Compound & Case & Method & Remark & Result \\
\hline
silicon (100) surface in the 2×1 reconstruction with one fluorine atom at each end of every dimer & etch step (*Si)2CF2 + HF(g) → (*Si)CHF2 + *SiF (HF breaking the C-Si back bond; once the site has reacted with 1 F2; C in place of the reacting Si atom), 1.18 nm² supercell & transition-state theory on HSE06-D3(BJ)//r2SCAN+rVV10 with a ωB97M-V cluster correction & r2SCAN+rVV10 missed its lab check on barriers & log10(r/s⁻¹) for barrier crossing per vacant site from the gas at 1 Torr and 25 °C -29.8; log10(r/s⁻¹) for barrier crossing per vacant site from the gas at 1 Torr and 250 °C -15.7; log10(r/s⁻¹) for barrier crossing per vacant site from the gas at 1 Torr and 600 °C -8.1; log10 of the rate constant in s⁻¹ for reaction from the adsorbed state at 25 °C -24.0; log10 of the rate constant in s⁻¹ for reaction from the adsorbed state at 250 °C -8.4 \\
α-cristobalite SiO2(101) with 4.9 single silanols per nm² & reaction O-TaCl4* + Si2H6 → O-TaHCl3* + SiH2(SiH3)Cl (ligand swap with a co-reactant; following O-H* + TaCl5 → O-TaCl4* + HCl; the grafted Ta is bonded to one O and one OH of the surface), 1.63 nm² cell & transition-state theory on ωB97M-V//r2SCAN+rVV10 & not checked against measurements & log10(rate/s⁻¹) per free site from the gas at 1 Torr, 100 °C -7.3; log10(rate/s⁻¹) per free site from the gas at 1 Torr, 200 °C -5.4; log10(rate/s⁻¹) per free site from the gas at 1 Torr, 300 °C -4.1; log10(rate/s⁻¹) per free site from the gas at 1 Torr, 400 °C -3.2; log10 of the rate constant in s⁻¹ from the adsorbed state at 100 °C -3.2; log10 of the rate constant in s⁻¹ from the adsorbed state at 200 °C 0.0 \\